Compound  Space group  System  Theory  Remark  Result
ordered inverse spinel Mg₂TiO₄  -  -4.5% (001) biaxial strain  DFT (LDA)  -  energy relative to the unstrained cell 30.15 meV/atom; mean in-plane stress, positive in tension -10.75 GPa
In2Ga2Se3Te  P3m1  +2.25% shear strain between [1-100] and [0001]  SevenNet-0+D3(BJ) (machine-learned potential)  -  energy relative to the unstrained cell 0.281 meV/atom; shear stress 0.141 GPa
PbCl₂  -  ultrathin sheet, uniaxial strain of +1% parallel to the shortest primitive vector, no Poisson relaxation  DFT-PBEsol  -  energy relative to the unstrained cell 0.164 meV/atom; uniaxial stress, positive in tension 0.102 N/m
L21 Ru₂FeSn  -  -2.4% (001) biaxial strain  SevenNet-l3i5 (machine-learned potential)  -  energy relative to the unstrained cell 6.213 meV/atom; mean in-plane stress, positive in tension -2.721 GPa
MoSe2  -  sheet, +2.4% uniaxial strain in its plane, at right angles to a shortest lattice vector  GFN1-xTB (tight binding)  -  energy relative to the unstrained cell 4.104 meV/atom; uniaxial stress, positive in tension 1.634 N/m
monoclinic PdNiGe₂  P2₁/m, No. 11  -0.75% [010] uniaxial strain  DFT-PBEsol  doubtful  energy relative to the unstrained cell 0.307 meV/atom
hexagonal PbTe  P6₃/mmc, No. 194  -3% (0001) biaxial strain  DFT-PBE  -  energy relative to the unstrained cell 10.74 meV/atom; mean in-plane stress, positive in tension -1.616 GPa
2H-SnS₂  P3̄m1, No. 164  +3% biaxial (0001) strain at constant perpendicular cell length  PET-OMAD-S+D3(BJ) (machine-learned potential)  -  energy relative to the unstrained cell 18.81 meV/atom; mean in-plane stress, positive in tension 4.460 GPa
MoW3S2Se6  -  sheet, +2% biaxial strain in its plane  SevenNet-l3i5+D3(BJ) (machine-learned potential)  -  energy relative to the unstrained cell 10.83 meV/atom; mean in-plane stress, positive in tension 2.719 N/m
cubic Ba₂AgSb  Fm3̄m, No. 225  +3.38% [110]/[001] shear strain  AM05  -  energy relative to the unstrained cell 2.288 meV/atom; shear stress 0.627 GPa
K2MgHfO4  C2/m  +2% uniaxial strain along [001]  DFT-PBEsol  -  energy relative to the unstrained cell 2.334 meV/atom; uniaxial stress, positive in tension 2.929 GPa
rhombohedral Mg₂SnSiO₆  R3, No. 146  +1.5% (0001) biaxial strain  PBEsol+D3(BJ)  -  energy relative to the unstrained cell 5.978 meV/atom; mean in-plane stress, positive in tension 6.463 GPa
orthorhombic TaWAs₂  Pmm2, No. 25  -1.2% (100) biaxial strain  PET-OMat-S (machine-learned potential)  -  energy relative to the unstrained cell 5.207 meV/atom; mean in-plane stress, positive in tension -4.162 GPa
trigonal Sn₃GeSi₂  P3m1, No. 156  +1% biaxial (101̄0) strain at constant perpendicular cell length  GFN1-xTB (tight binding)  -  energy relative to the unstrained cell 2.560 meV/atom; mean in-plane stress, positive in tension 1.451 GPa
monoclinic GeSi₃O₈  C2, No. 5  -2.25% biaxial (001) strain at constant perpendicular cell length  SevenNet-0+D3(BJ) (machine-learned potential)  -  energy relative to the unstrained cell 2.823 meV/atom; mean in-plane stress, positive in tension -1.498 GPa
rhombohedral Li₄TaBiNb₂O₁₂  R3, No. 146  -1.5% [0001] uniaxial strain  SevenNet-l3i5 (machine-learned potential)  -  energy relative to the unstrained cell 1.289 meV/atom; uniaxial stress, positive in tension -2.425 GPa